DFT results

- single Mo adatom on Mo(110) under 1.5% biaxial tensile strain: r2SCAN+rVV10 nearest Mo neighbor distance at the minimum-energy binding site 2.39 Å, height above the topmost atom of the clean surface at the most stable adsorption site 1.78 Å, net Bader charge at the lowest-energy adsorption site -0.13 e, abs(ms) of the adatom from Hirshfeld partitioning, lowest-energy adsorption site 0.00 μB